1. amorphous Si3N4 with 4.3 NH2 and 4.3 NH per nm², RuO4 adsorbed on a full inhibitor layer of 2,2,6,6-tetramethyl-3,5-heptanedione (enol) (bound by Hthd + NH2* → C11H19O2* + NH3; 1.7 per nm²), less one molecule per cell,, 1.16 nm² cell, gas at 10 Pa: transition-state theory on HSE06-D3(BJ)//r²SCAN+rVV10 (remark: not checked against measurements; one patch of a glass that a learned potential made; the reference layer relaxed to a lower form; the slab has a lower form; with estimated vibrations) log10 of the fractional coverage of physisorbed or chemisorbed intact molecules in equilibrium with the gas at 250 °C, not counting reactions -5.3
2. the reaction Al(CH3)* + H* → Al* + CH4* on Al-terminated Al3Ta(110): rev-vdW-DF2 (remark: this method missed its lab check; a lower minimum lies just before the saddle) E_act vs. separately adsorbed reactants 1.37 eV
3. O at the coincidence interface of Ir(111) with N-terminated TiN(111), substituting for Ir 1.2 Å from the interface plane, one solute atom per 1.02 nm², matched at 16:13 surface cells, rotated by 13.9°, TiN strained by 0.8% and 0.8%: r2SCAN (remark: not checked against measurements; an idealized interface, with no sites tried inside the TiN; the solute relaxes over 1 Å off that site) E_seg relative to a substitutional site in bulk Ir (negative if bound) -1.69 eV
4. the gas-phase dissociation CuClBr → CuBr + Cl: B2GP-PLYP-D3(BJ)//ωB97X-D3(BJ) (remark: not checked against measurements; the double hybrid and the other functionals disagree) ΔE_diss(0 K) 1.79 eV
5. wurtzite beryllium oxide, point defect In_Be, in the q = +1 charge state: PBEsol (remark: from a small supercell, whose images affect the defect strongly) In-O bond length (3 nearest O atoms) 1.96 Å, In–O bond-stretching stiffness for each of the 3 O atoms closest to In 18.8 eV/Å², distance between In and its 4th closest O neighbour 1.97 Å, k_stretch(In–O) for the 4th nearest O 17.0 eV/Å²
6. polar orthorhombic (Pca21) ZrO2 with Ge on 3.12% of the cation sites, stress-free, one quasi-random Zr31GeO64 cell, single domain, axis 1 the long one and 3 along the polarization as counted from fluorite: PBEsol (remark: not checked against measurements) elastic stiffness constant C44 78 GPa, elastic stiffness constant C55 76 GPa, elastic stiffness constant C66 112 GPa
7. α-cristobalite SiO₂ (101) with silanol number αOH = 4.9 nm⁻² (single silanols), C atom (in C8H21HfO4; bonded to 3 H and C; C-C 1.52 Å; one of 2 alike) of reacted Hf(OEt)4 (turned into C8H21HfO4 (with H from the slab, on O)), surface coverage 0.61 nm⁻²: r²SCAN+rVV10 (remark: other products may be lower) length of the C–H bond 1.09 Å, height relative to the topmost heavy atom of the surface before adsorption 1.5 Å
8. InGaZnO4 (space group P2/m), Se on O's site, Ga and Zn ordered in rows, charge +1, spin 1/2, on the O site with 2 Ga and 2 Zn at a mean 2.03 Å, about Cs symmetry, nucleus: O with 1 Ga at 1.86 Å and 2 Zn at 1.97 to 1.99 Å, 2.83 Å from the atom with the most spin, mean of 2 alike: r²SCAN on HSE06 geometries (remark: this charge is never the stable one) ¹⁷O quadrupolar coupling constant CQ 4.06 MHz, spin-up minus spin-down electron count in the atom's Voronoi cell 0.096 electrons
9. Mo(110) with a terrace F coverage of 0.9 nm⁻², etch step *MoF2 + *F → MoF3(g) (the Mo is an adatom, and takes F from the terrace), A = 1.12 nm² per surface cell: rev-vdW-DF2//r²SCAN+rVV10 (remark: not checked against measurements; a structure isn't fully relaxed; its electronic state is in doubt; the open-shell product is less sure) energy change on desorption of the gaseous product 3.95 eV
10. interface between Si₂N₂O and Si(001), Si dangling bond (backed by three Si, a centre of the Pb family) near the interface, 0.8 Å into the Si from interface 1, total charge 0, reaction: Si• + HF → Si-F + H: HSE06 (remark: one path at one site in one model; the released atom ends up bonded, not free; an end point may not be fully relaxed; not checked against measurements) ETS − EFS 1.83 eV
11. amorphous phase of In-Ga-Zn-O with 3:1:1 cation stoichiometry, O atom (bonded to 1 In and 2 Ga at 1.80 to 2.11 Å), no defects, quench #3: LAK on r²SCAN geometries (remark: such values missed their lab check; a learned potential made the glass) ¹⁷O C_Q 3.61 MHz
12. gaseous Al(iPr)Cl2⁻, doublet, anion of: dichloro(isopropyl)aluminium: ωB97X-D3(BJ) ZPE 2.601 eV
13. the gas-phase ion-pair formation e⁻ + RhCp(SMe2) → RhCp⁻ + Me2S⁺ + e⁻: r²SCAN-D4//ωB97X-D3(BJ) (remark: not checked against measurements; a ground state's spin is unsure) 0 K thermochemical limit for the reaction 9.15 eV
14. rock-salt MgO with 4 Be for Mg in 16 formula units, one quasi-random cell, (001) film at 0% biaxial strain, space group P1, pseudocubic axes a ≤ b, single domain at 0 K and fixed strain: r²SCAN+rVV10 with PBEsol's Born charges and ε∞ (remark: not checked against measurements; r2SCAN+rVV10 misses the rise in permittivity seen in real (Be,Mg)O films) large-signal out-of-plane permittivity over ±1 MV/cm 9.91, induced OOP polarization at 1 MV/cm (dielectrically stiffer sense) 0.79 μC/cm2, energy density ∫E dP on charging to 1 MV/cm in the stiffer of the two out-of-plane directions 0.39 J/cm³
15. diamond cubic silicon (space group Fd3̄m), point defect Reᵢ, charge -1, spin 1, about Td symmetry, nucleus: Si with 4 Si at 2.35 to 2.36 Å, 8.17 Å from the atom with the most spin, mean of 12 alike: HSE06 (remark: sensitive to the k-mesh; the isotropic part lacks core polarization) isotropic hyperfine constant a(²⁹Si) -3.50 MHz, anisotropic ²⁹Si hyperfine constant b (A∥ = a + 2b) -0.22 MHz
16. baddeleyite-type hafnium oxide, point defect Liᵢ, charge 0, spin 1/2, about C1 symmetry, nucleus: Hf with 7 O at 2.05 to 2.26 Å, 5.62 Å from the atom with the most spin: r²SCAN on HSE06 geometries (remark: hardly checked against measurements for such a metal; this charge is never the stable one; the orbital term is left out, and may be large; the isotropic part lacks core polarization) isotropic component of the ¹⁷⁷Hf hyperfine tensor 15.4 MHz, axial hyperfine constant b of hafnium-177 with A∥ = a + 2b -0.42 MHz
17. an extra Mo atom in amorphous SiOₓ with x = 1.5, charge +2, Fermi level at mid-gap, mean over cells' lowest sites: r2SCAN (remark: not checked against measurements; the glass is a bond-switching model; the glass settled further in some cells) solution energy relative to bulk Mo 6.10 eV, solution energy with a gas-phase Mo atom as reference 0.49 eV
18. SiH₂I adspecies on the Si-terminated (011) surface of IrSi (cell axes b < a < c): rev-vdW-DF2 (remark: some starts fell apart, so it may be short-lived) nearest surface Ir distance from adsorbate Si 2.31 Å, nearest surface Ir distance from adsorbate H 1.78 Å, nearest surface Si distance from adsorbate I 2.78 Å, largest Si-H bond length inside the adsorbate 1.71 Å, d_Si–I of the adsorbed species 2.64 Å
19. SiCl₃OH* → SiCl₃* + OH* on hex. MoSi₂(101̄1) (Si-term.): r²SCAN+rVV10//rev-vdW-DF2 (remark: the same calculation in rev-vdW-DF2 missed its lab check) activation energy from the adsorbed reactant 0.69 eV, ETS relative to the gas-phase reactant 0.13 eV
20. aqueous-phase Si–H scission by OH⁻ in the SiH(SiH₃)₂-H cluster model of Si, 1 further explicit water, etchant at 1 mol/L, associative path: ωB97M-V/C-PCM//B3LYP-D4 (remark: this method missed its lab check; with so few waters the separated reactants lie too high, so the etchant seems too reactive) ΔGRC relative to isolated reactants (T = 25 °C) 30.7 kJ/mol, Gibbs free energy change at 25 °C from the separated reactants to transition state 1 (Si-O bond-forming step) 21.1 kJ/mol, ΔG(INT) vs. separated reactants (adduct, 25 °C) -14.9 kJ/mol, relative Gibbs energy of TS2 (Si-H cleavage and H transfer, 25 °C, separated reactants = 0) 23.6 kJ/mol, Gibbs free energy of the product complex relative to the separated reactants at 25 °C -76.8 kJ/mol
21. amorphous In-Ga-Zn oxide (In:Ga:Zn = 1:3:2), O atom (bonded to 1 In, 2 Ga and 1 Zn; 2.52 Å from the defect) at an O vacancy holding one H (charge +1; as H on metal; the missing O was bonded to 1 In and 2 Ga; nearest metals Ga at 1.8 Å, In at 2.1 Å, Ga at 2.8 Å, Ga at 3.2 Å and Ga at 3.2 Å): LAK on r²SCAN geometries (remark: such values missed their lab check; a learned potential made the glass) ¹⁷O C_Q 3.42 MHz
22. amorphous phase of In-Ga-Zn-O with 2:1:1 cation stoichiometry, O atom (neighbours Ga at 1.82 Å (which has 4 O), Zn at 2.02 Å (5 O), In at 2.14 Å (6 O); 2.63 Å from the defect) at an O vacancy holding one H (charge -1; as H on metal; the missing O was bonded to 1 In, 1 Ga and 1 Zn; nearest metals Zn at 1.9 Å, In at 2.2 Å, Ga at 2.4 Å, Ga at 3.0 Å and Ga at 3.4 Å): r2SCAN (remark: such values missed their lab check; a learned potential made the glass; metals trap two of the electrons, and in HSE06 such forms are almost never as stable as charge +1; includes a lasting rearrangement of the glass) ¹⁷O C_Q 4.78 MHz, EFG asymmetry parameter η 0.81
23. gaseous InH2(SiMe3), name: dihydrido(trimethylsilyl)indium: ωB97M-V without VV10//ωB97X-D3(BJ) permanent dipole moment 1.62 D
24. gaseous Ir(OH), name: hydroxoiridium: ωB97M-V//ωB97X-D3(BJ) (remark: a ground state's spin is unsure) Ir 6s contribution to the orbital occupied by the extra electron at the optimized anion geometry 42 %, Ir 5d contribution to the orbital occupied by the extra electron at the optimized anion geometry 21 %, O 2p contribution to the orbital occupied by the extra electron at the optimized anion geometry 16 %, proportion of the added electron's orbital lying outside the occupied shells of the free atoms at the optimized anion geometry 19 %, r_rms of the extra electron's orbital in the relaxed anion 2.0 Å
25. aqueous Ga-N scission with F⁻ as the etching species (Ga(OH)₂(H₂O)-NHGa(OH)₂(H₂O) cluster for GaN), 3 additional explicit H₂O, etchant at 1 mol L⁻¹, path starting with binding of the new group at the metal center: ωB97M-V/C-PCM//B3LYP-D4 (remark: this method missed its lab check; includes the metal's uptake of water; the metal may hold too few waters; forms with a further bridge, which can be much lower, were left out) ΔGRC relative to isolated reactants (T = 25 °C) 2.2 kJ/mol, Gibbs free energy change at 25 °C from the separated reactants to transition state 1 (Ga-F bond-forming step) 15.7 kJ/mol, Gibbs free energy change from the separated reactants to the bond-intact intermediate bearing a new non-water ligand on the metal center at 25 °C -24.7 kJ/mol, Gibbs free energy change ΔG on going from the separated reactants to the second TS (Ga–N scission) at 25 °C 16.7 kJ/mol, Gibbs free energy of the product complex relative to the separated reactants at 25 °C -38.3 kJ/mol
26. interstitial Co in amorphous SiOCN containing 11% H, net charge +1, mean of per-cell minimum-energy sites: r2SCAN (remark: this method missed its lab check; the glass is a bond-switching model) dNN of Co 2.03 Å
27. gaseous BH2(OiPr), name: isopropoxyborane: ωB97X-D3(BJ) net Hirshfeld charge on the B atom 0.18 e, Hirshfeld atomic charge of each terminal H bound to the B centre -0.07 e, OiPr Hirshfeld charge -0.04 e
28. 4H-silicon carbide, point defect Cl_C, lowest formation energy configuration for each q: HSE06 (remark: its two charges lie on unlike sites or axes; not checked against measurements) (+3/+2) charge transition level above the VBM at -1.5% hydrostatic volume change 1.806 eV, (+3/+2) charge transition level above the VBM at +1.5% hydrostatic volume change 1.758 eV, Fermi level above EV at which the stable charge state changes between +3 and +2, with -2% biaxial strain in the (001) plane 1.736 eV, Fermi level above EV at which the stable charge state changes between +3 and +2, with +2% biaxial strain in the (001) plane 1.625 eV, thermodynamic transition level (+3/+2) relative to the valence band maximum, uniaxial stress along [100] giving -1% strain, energetically preferred orientation 1.709 eV, thermodynamic transition level (+3/+2) relative to the valence band maximum, uniaxial stress along [100] giving +1% strain, energetically preferred orientation 1.725 eV
29. SiFI3 adsorbed on Ni/Si-terminated NiSi(111): r²SCAN+rVV10//rev-vdW-DF2 (remark: the same calculation in rev-vdW-DF2 missed its lab check on binding energies) free energy of adsorption with harmonic vibrational contributions at 200 °C and 10 Pa 0.58 eV, free energy of adsorption with harmonic vibrational contributions at 300 °C and 10 Pa 0.85 eV, free energy of adsorption with harmonic vibrational contributions at 400 °C and 10 Pa 1.11 eV
30. amorphous Al2O3 with 7.2 OH per nm², reaction C3H7Cl2Si* + H2 → C3H8Cl2Si + H* at a full inhibitor layer of trichloro(propyl)silane (bound by Si(nPr)Cl3 + H* → SiC3H7Cl2* + HCl; 2.7 per nm²), 1.11 nm² cell: rev-vdW-DF2//r²SCAN+rVV10 (remark: r2SCAN+rVV10 missed its lab check on layers' densities and losses; one patch of a glass that a learned potential made; other bonds change too; the slab has a lower form) E(adsorbed products) − E(separated reactants) 1.26 eV, reaction energy between isolated reactants and isolated products 2.01 eV, gaseous product desorption energy 0.75 eV
31. Al(CH₃)_ads + H_ads → Al_ads + CH₄_ads on the (101̄5) surface of ruthenium: RPBE//rev-vdW-DF2 (remark: this method puts whole depositions too far uphill) reaction energy with each species adsorbed separately 0.25 eV
32. HfF adsorbed on Si-terminated HfSi(210) (axes b < c < a): RPBE//rev-vdW-DF2 (remark: the same calculation in rev-vdW-DF2 missed its lab check) formation energy referenced to solid Hf and gas-phase HF and H₂ -1.15 eV